Calculated properties

compound; symmetry; method; ΔHf [eV/atom]
PdBe3Al2; R-3m, no. 166; DFT-r2SCAN; -0.29
CsPa2As3; P-3m1, no. 164; DFT-PBE; -0.86